Ta4AlC3 MAX phase: calculated and measured properties

Poisson's ratio. Experiment gives 0.23 (β). Calculations give 0.241 with vdW-DF2, 0.234 with revTPSS, 0.236 with DFT-PBE, 0.237 with rev-vdW-DF2, 0.235 with PBE+D3, 0.236 with DFT-r2SCAN, 0.238 with PBE0, 0.241 with r2SCAN0, 0.236 with DFT-PBEsol, 0.231 with DFT-HSE06, 0.239 with BLYP, 0.237 with DFT (LDA), 0.237 with r2SCANh and 0.236 with r2SCAN+D4.

Highest zone-center phonon (calculated without LO-TO splitting). Experiment gives 685 cm⁻¹ (α, highest Raman-active mode, E1g, Raman spectroscopy). Calculations give 643 cm⁻¹ with PET-MAD, harmonic, on a structure that the potential relaxed and DFT didn't, 692 cm⁻¹ with PBEsol, harmonic, on the crystal relaxed again in that, 703 cm⁻¹ with DFT (LDA), 696 cm⁻¹ with AM05, 692 cm⁻¹ with DFT-PBEsol, 701 cm⁻¹ with DFT-HSE06, 682 cm⁻¹ with B3LYP, 680 cm⁻¹ with DFT-r2SCAN, 691 cm⁻¹ with PBE+D3, 732 cm⁻¹ with r2SCAN0, 728 cm⁻¹ with MS2, 671 cm⁻¹ with DFT-PBE, 691 cm⁻¹ with r2SCANh and 688 cm⁻¹ with vdW-DF-cx.

Transverse speed of sound. In the lab it is 3150 m/s, or 3.15 km/s (β). Calculations give 3.51 km/s with DFT-r2SCAN.